Computed values

r2SCAN meta-GGA gives As4 S1 Sc4 Zn1 in R3m a ρ of 3.593 g cm⁻³, a mean nearest-neighbor separation of 2.539 Å, a unit-cell edge length a of 4.202 Å, a lattice constant c of 52.30 Å and a ⟨dNN⟩ (Sc site, 4-fold coordination) of 2.609 Å.
HSE06 hybrid DFT predicts that Rb2LuAgCl6 in Fm-3m has a ρ of 3.680 g cm⁻³, a mean nearest-neighbor separation of 2.833 Å, a unit-cell edge length a of 10.64 Å and a ⟨dNN⟩ (Lu site, 6-fold coordination) of 2.582 Å.